- δ-HfN, neutral hafnium vacancy defect (Vac(Hf)), 32-atom cell: PBE density of states N(E) averaged over approximately E_F ± 0.4 eV 0.275 states/eV per atom
- Ti3Co2NiSi3 in Amm2: revTPSS density of states N(E) averaged over approximately E_F ± 0.4 eV 0.740 states/eV per atom
- HfTaSe4 in P-3m1, sulfur-for-selenium substitution (S(Se)) (next to 3 Hf), 1 in 16: r²SCAN+D3(BJ) density of states N(E) averaged over approximately E_F ± 0.4 eV 0.324 states/eV per atom
- SrCu2As2 in I4/mmm, gold-for-copper substitution (Au(Cu)), 1 in 10: r2SCAN density of states N(E) averaged over approximately E_F ± 0.4 eV 0.326 states/eV per atom
- NaHg in Cmcm, cadmium-for-sodium substitution (Cd(Na)) (14-fold site), 12.5% Cd: LDA density of states N(E) averaged over approximately E_F ± 0.4 eV 0.300 states/eV per atom
- InBSb2 in P-4m2, germanium-for-indium substitution (Ge(In)), 1 in 8: r2SCAN (remark: doubtful) density of states N(E) averaged over approximately E_F ± 0.4 eV 0.162 states/eV per atom
- CSi7 in P1, neutral carbon-on-silicon antisite (C(Si)) (site 7 of 7), under -0.75% of biaxial strain in the (001) plane (on the ordered crystal's own axes), 32-atom cell: GFN1-xTB (tight binding) density of states N(E) averaged over approximately E_F ± 0.4 eV 0.093 states/eV per atom
- ThTc2Si2 in I4/mmm, neutral technetium vacancy defect (Vac(Tc)), under +1.6% of biaxial strain in the (001) plane (on the ordered crystal's own axes), 25-atom cell: r2SCAN density of states N(E) averaged over approximately E_F ± 0.4 eV 0.792 states/eV per atom
- TaSn2S5Se, neutral tin vacancy defect (Vac(Sn)) in a sheet, 36-atom cell: PBEsol density of states N(E) averaged over approximately E_F ± 0.4 eV 0.147 states/eV per atom
- Sr2TiRuO6 in P4/mmm, nitrogen-for-oxygen substitution (N(O)) (next to 2 Ru), 1 in 24: LDA (remark: doubtful: the average over energy may be far from the value at the Fermi level itself, and can even change the other way) density of states N(E) averaged over approximately E_F ± 0.4 eV 0.294 states/eV per atom
- CoNiSi4 in R-3m: LDA density of states N(E) averaged over approximately E_F ± 0.4 eV 0.193 states/eV per atom
- Zr2TiN3 in P-3m1, neutral titanium vacancy defect (Vac(Ti)), 24-atom cell: PBEsol density of states N(E) averaged over approximately E_F ± 0.4 eV 0.309 states/eV per atom